compound & symmetry & theory & result \\
\hline
Rb₃YbF₆ & P2₁/c, monoclinic & r²SCAN shifted to the HSE06 gap & n(0) 1.36; high-frequency dielectric constant 1.85; n at 589 nm 1.36; Δn(λ → ∞) 0.003; birefringence at 589 nm 0.003; Abbe number Vd 170 \\
CuMgTi(PO4)3 & R3c & r²SCAN shifted to the HSE06 gap & n(0) 2.01; high-frequency dielectric constant 4.03; n at 589 nm 2.32; Δn(λ → ∞) 0.004; birefringence at 589 nm 0.009; direct-transition absorption onset at α = 1 × 10⁴ cm⁻¹ 2.42 eV \\
C₃H₁₀N₁₀O₂ & P1̄, triclinic & r²SCAN+rVV10 shifted to the HSE06 gap & n(0) 1.74; high-frequency dielectric constant 3.03; n at 589 nm 1.78; Δn(λ → ∞) 0.437; birefringence at 589 nm 0.495; Abbe number Vd 24 \\
Li7(NH)3(NH2) & Pna21 & r²SCAN shifted to the HSE06 gap & n(0) 1.75; high-frequency dielectric constant 3.08; n at 589 nm 1.79; Δn(λ → ∞) 0.025; birefringence at 589 nm 0.030; Abbe number Vd 27 \\
VOF₃ & Pna2₁, orthorhombic & r²SCAN+rVV10 shifted to the HSE06 gap & n(0) 1.82; high-frequency dielectric constant 3.31; n at 589 nm 1.86; Δn(λ → ∞) 0.045; birefringence at 589 nm 0.050; Abbe number Vd 29 \\
AlC₃NH₈Cl₂ & P1̄, triclinic & r²SCAN+rVV10 shifted to the HSE06 gap & n(0) 1.60; high-frequency dielectric constant 2.57; n at 589 nm 1.62; Δn(λ → ∞) 0.051; birefringence at 589 nm 0.054; Abbe number Vd 60 \\
RbCe(CO₃)₂ & C2/c, monoclinic & r²SCAN+U shifted to the HSE06 gap & n(0) 1.61; high-frequency dielectric constant 2.59; n at 589 nm 1.62; Δn(λ → ∞) 0.104; birefringence at 589 nm 0.108; Abbe number Vd 67 \\
KTaB₂O₆ & Pmn2₁, orthorhombic & r²SCAN shifted to the HSE06 gap & n(0) 1.72; high-frequency dielectric constant 2.96; n at 589 nm 1.75; Δn(λ → ∞) 0.036; birefringence at 589 nm 0.043; Abbe number Vd 40 \\
LaAg2Cl5 & C2/c & r²SCAN+rVV10 shifted to the HSE06 gap & n(0) 1.88; high-frequency dielectric constant 3.52; n at 589 nm 1.92; Δn(λ → ∞) 0.050; birefringence at 589 nm 0.056; Abbe number Vd 30 \\
KMo2(P2O7)2 & P-1 & r²SCAN+U shifted to the HSE06 gap & n(0) 1.78; high-frequency dielectric constant 3.16; n at 589 nm 1.75; Δn(λ → ∞) 0.089; birefringence at 589 nm 0.073; direct-transition absorption onset at α = 1 × 10⁴ cm⁻¹ 1.47 eV \\
RbTlGeO₂S & P1̄, triclinic & r²SCAN shifted to the HSE06 gap & n(0) 2.04; high-frequency dielectric constant 4.15; n at 589 nm 2.13; Δn(λ → ∞) 0.067; birefringence at 589 nm 0.111; Abbe number Vd 14 \\
RbAgRe₂O₈ & C2/m, monoclinic & r²SCAN shifted to the HSE06 gap & n(0) 1.90; high-frequency dielectric constant 3.61; n at 589 nm 1.95; Δn(λ → ∞) 0.066; birefringence at 589 nm 0.082; Abbe number Vd 27 \\
BaMoSbO₆ & P312, trigonal & r²SCAN+U shifted to the HSE06 gap & n(0) 2.03; high-frequency dielectric constant 4.11; n at 589 nm 2.13; Δn(λ → ∞) 0.099; birefringence at 589 nm 0.173; direct-transition absorption onset at α = 1 × 10⁴ cm⁻¹ 2.36 eV \\
RbSrMgBr₅ & C2/c, monoclinic & r²SCAN+rVV10 shifted to the HSE06 gap & n(0) 1.66; high-frequency dielectric constant 2.75; n at 589 nm 1.68; Δn(λ → ∞) 0.012; birefringence at 589 nm 0.013; Abbe number Vd 37 \\
CsAuNpS3 & Cmcm & r²SCAN+rVV10 shifted to the HSE06 gap & n(0) 2.50; high-frequency dielectric constant 6.23; n at 589 nm 2.94; Δn(λ → ∞) 0.404; birefringence at 589 nm 0.947; direct-transition absorption onset at α = 1 × 10⁴ cm⁻¹ 1.98 eV \\
Mo₂Sb₂O₁₁ & R3̄m, rhombohedral & r²SCAN+rVV10 shifted to the HSE06 gap & n(0) 1.94; high-frequency dielectric constant 3.77; n at 589 nm 1.99; Δn(λ → ∞) 0.038; birefringence at 589 nm 0.034; Abbe number Vd 24 \\
Am₂ReO₅ & I4/m, tetragonal & r²SCAN shifted to the HSE06 gap & n(0) 2.70; high-frequency dielectric constant 7.27; n at 589 nm 3.45; Δn(λ → ∞) 0.160; birefringence at 589 nm 0.263; direct-transition absorption onset at α = 1 × 10⁴ cm⁻¹ 1.85 eV \\
Cs₂TlVF₆ & R3̄m, rhombohedral & r²SCAN+U shifted to the HSE06 gap & n(0) 1.60; high-frequency dielectric constant 2.57; n at 589 nm 1.62; Abbe number Vd 54; direct-transition absorption onset at α = 1 × 10⁴ cm⁻¹ 5.36 eV; calculated onset energy in excess of the band gap Eg 1.69 eV \\
SrLaAgTe3 & Pnma & r²SCAN+rVV10 shifted to the HSE06 gap & n(0) 2.80; high-frequency dielectric constant 7.85; n at 589 nm 3.24; Δn(λ → ∞) 0.025; birefringence at 589 nm 0.121; direct-transition absorption onset at α = 1 × 10⁴ cm⁻¹ 1.98 eV \\
Li₂MgTeSe₄ & Imma, orthorhombic & r²SCAN shifted to the HSE06 gap & n(0) 3.47; high-frequency dielectric constant 12.1; n at 589 nm 4.78; Δn(λ → ∞) 0.206; birefringence at 589 nm 1.264; direct-transition absorption onset at α = 1 × 10⁴ cm⁻¹ 1.47 eV \\
CoSb₂O₃Cl₂ & P1̄, triclinic & r²SCAN+U+rVV10 shifted to the HSE06 gap & n(0) 2.07; high-frequency dielectric constant 4.30; n at 589 nm 2.14; Δn(λ → ∞) 0.157; birefringence at 589 nm 0.193; Abbe number Vd 21 \\
HfSnF6 & P2/c & r²SCAN+rVV10 shifted to the HSE06 gap & n(0) 1.74; high-frequency dielectric constant 3.01; n at 589 nm 1.76; Δn(λ → ∞) 0.057; birefringence at 589 nm 0.068; Abbe number Vd 37 \\
Rb₃(O₂)F₅ & Cc, monoclinic & r²SCAN shifted to the HSE06 gap & n(0) 1.43; high-frequency dielectric constant 2.04; n at 589 nm 1.46; Δn(λ → ∞) 0.163; birefringence at 589 nm 0.200; Abbe number Vd 12 \\
Ag₅AuF₆ & C2/m, monoclinic & r²SCAN shifted to the HSE06 gap & n(0) 2.10; high-frequency dielectric constant 4.41; n at 589 nm 2.29; Δn(λ → ∞) 0.124; birefringence at 589 nm 0.197; direct-transition absorption onset at α = 1 × 10⁴ cm⁻¹ 2.30 eV \\
Li₂SrPbSb₂ & P3̄m1, trigonal & r²SCAN+rVV10 shifted to the HSE06 gap & n(0) 4.41; high-frequency dielectric constant 19.4; n at 589 nm 5.00; Δn(λ → ∞) 0.300; birefringence at 589 nm 0.175; direct-transition absorption onset at α = 1 × 10⁴ cm⁻¹ 1.22 eV \\
Mn₂Ti₃V(PO₄)₆ & P1, triclinic & r²SCAN+U shifted to the HSE06 gap & n(0) 1.85; high-frequency dielectric constant 3.42; n at 589 nm 1.75; Δn(λ → ∞) 0.153; birefringence at 589 nm 0.164; direct-transition absorption onset at α = 1 × 10⁴ cm⁻¹ 1.65 eV \\
C₁₃H₁₃Br₃O₃ & P1̄, triclinic & r²SCAN+rVV10 shifted to the HSE06 gap & n(0) 1.71; high-frequency dielectric constant 2.92; n at 589 nm 1.73; Δn(λ → ∞) 0.059; birefringence at 589 nm 0.063; Abbe number Vd 44 \\
NaMgAsO₄ & Pnma, orthorhombic & r²SCAN shifted to the HSE06 gap & n(0) 1.65; high-frequency dielectric constant 2.74; n at 589 nm 1.67; Δn(λ → ∞) 0.044; birefringence at 589 nm 0.046; Abbe number Vd 56 \\
Bi(SO4)F & Pnma & r²SCAN shifted to the HSE06 gap + spin-orbit coupling & n(0) 1.84; high-frequency dielectric constant 3.38; n at 589 nm 1.88; Δn(λ → ∞) 0.016; birefringence at 589 nm 0.022; Abbe number Vd 27 \\
AgInHfTe₃ & Cmcm, orthorhombic & r²SCAN shifted to the HSE06 gap + spin-orbit coupling & n(0) 4.48; high-frequency dielectric constant 20.0; n at 589 nm 4.30; Δn(λ → ∞) 0.898; birefringence at 589 nm 0.447; direct-transition absorption onset at α = 1 × 10⁴ cm⁻¹ 0.39 eV \\
K₃Pa₂NpN₆ & C2/m, monoclinic & r²SCAN shifted to the HSE06 gap & n(0) 2.31; high-frequency dielectric constant 5.34; n at 589 nm 2.41; Δn(λ → ∞) 0.429; birefringence at 589 nm 0.496; Abbe number Vd 17 \\
ordered Sn₀.₅Ge₀.₅Cl₂ & C2/m, monoclinic & r²SCAN+rVV10 shifted to the HSE06 gap & n(0) 2.17; high-frequency dielectric constant 4.71; n at 589 nm 2.27; Δn(λ → ∞) 0.112; birefringence at 589 nm 0.120; Abbe number Vd 17 \\